PBE predicts that the (0 1 0) face of PdSn (space group Pnma) (3.9 Å thick) (remark: doubtful: it includes the strain energy of another functional's geometry) has a surface formation energy of 0.89 J/m^2. r2SCAN gives the (11-20) surface of ferroelectric LiNbO3 (space group R3c) (5.1 Å film) a surface formation energy of 1.03 J/m^2. PBE gives the (11-20) face of LiGaSe2 (LGSe) (space group R3m) (8.1 Å thick) a surface formation energy of 0.20 J/m^2. PET-OMat-S (machine-learned potential) gives the (1 1 0) face of cubic lithium antimonide (9.3 Å thick) a surface formation energy of 0.53 J/m^2. PBE gives the (1 1 0) face of MoC (molybdenum monocarbide) (space group F-43m) (11.5 Å thick) (remark: doubtful: it includes the strain energy of another functional's geometry) a surface formation energy of 1.76 J/m^2. optB88-vdW gives the (100) surface of rutile MoO2 (space group P42/mnm) (9.3 Å film) (remark: doubtful: it includes the strain energy of another functional's geometry) a surface formation energy of 1.67 J/m^2. PBEsol predicts that the (11-20) face of NiAgAl2 (space group R-3m) (8.4 Å thick) has a surface formation energy of 1.44 J/m^2. CHGNet 0.3.0 (machine-learned potential) gives the (0 0 1) face of NiAu (space group C2/m) (8.6 Å thick) a surface formation energy of 0.82 J/m^2.